First-principles data

CSe$_{2}$ (carbon diselenide) in No. 136, under an applied pressure of 1 GPa
functional: r2SCAN+D3(BJ)
remark: doubtful
electron effective mass: 0.81 electron masses

Ni$_{3}$Rh$_{4}$ in No. 8
functional: r²SCAN
volume: 12.6 Å³ per atom

Zn$_{3}$PbSeTe$_{3}$ in No. 38, in the HgZn$_{3}$SeTe$_{3}$ lattice
functional: DFT-LDA
density of states within about 0.2 eV of the Fermi level: 0.245 states/eV per atom

CrB-type YGe in No. 63
functional: HISS
calculated band gap: 0.00 eV
measured: band gap 0 eV (metallic, no gap)

ZnPd$_{2}$Ni$_{4}$W in No. 115
functional: MACE-MPA-0 (machine-learned potential)
lowest optical phonon at the zone centre (negative if imaginary): 100.2 cm⁻¹

NbRbS$_{3}$ in No. 38
functional: GGA-PBEsol
volume: 23.6 Å³ per atom

Ca6Sc2O in Fm-3m
functional: GGA-PBEsol
density of states within about 0.2 eV of the Fermi level: 1.860 states/eV per atom
shear modulus (Hill average): 9.45 GPa
Young's modulus (Hill average): 25.57 GPa
elastic constant C11: 33.11 GPa
elastic constant C12: 26.93 GPa
elastic constant C44: 19.08 GPa

Sb$_{4}$S$_{3}$Se$_{2}$Te in No. 156, uniaxially strained by -0.75% along [1$\bar{1}$00]
functional: MACE-MPA-0+D3(BJ) (machine-learned potential)
energy relative to the unstrained cell: 0.174 meV/atom
uniaxial stress, positive in tension: -0.282 GPa